First-principles data

InZnScLu [I4/mmm] by LDA (VWN) (remark: doubtful: it includes the strain energy of another functional's geometry) -> Sc₂ZnIn–Lu₂ZnIn mixing energy (P4/mmm endmembers as reference) 6.156 meV per atom